a-InGaZnO₄ at a low density of 4.75 g/cm³, O atom (bonded to 1 In and 2 Zn; to 1 In and 3 Zn without the defect; 1.69 Å from the defect) at interstitial H (charge -1; as a hydroxyl; nearest metals Ga at 2.4 Å, In at 2.5 Å, Zn at 2.7 Å, In at 2.9 Å and In at 3.0 Å)
functional: r²SCAN
remark: not checked against measurements; a learned potential made the glass; metals trap two of the electrons, and in HSE06 such forms are almost never as stable as charge +1; without the cell's charged background, about 0.2 eV higher per unit of positive charge; with the core hole its sign may differ
initial-state oxygen 1s core-electron binding energy minus its mean value in the film without defects: -0.65 eV
initial-state chemical shift of the O 1s XPS binding energy from the same atom's defect-free value: -1.05 eV

quartz (SiO₂) [P3₂21], carbon-magnesium pair (CO–MgSi), charge 0, spin 1, about C1 symmetry, nucleus: O with 2 Si at 1.61 to 1.62 Å, 2.84 Å from the atom with the most spin
functional: HSE06
remark: the ground state is unsure
smallest-magnitude principal value of the ¹⁷O hyperfine tensor: -3.20 MHz
¹⁷O HFC principal value Aii (second largest in magnitude): -4.23 MHz
¹⁷O HFC principal value Aii (greatest in magnitude): -12.7 MHz
core-polarization contribution to the ¹⁷O isotropic hyperfine coupling constant: 2.59 MHz